| formula | case | functional | remark | barrier height measured from the adsorbed state [eV] | energy of the transition state with respect to the separated reactants [eV] |
|---|---|---|---|---|---|
| amorphous SiO2 with 4.1 OH/nm² | reaction O-H* + SiH2I2 → O-SiH2I* + HI, lateral cell area: 1.45 nm² | HSE06-D3(BJ)//r2SCAN+rVV10 | r2SCAN+rVV10 missed its lab check on barriers; one patch of a glass that a learned potential made; the slab has a lower form | 1.05 | 0.09 |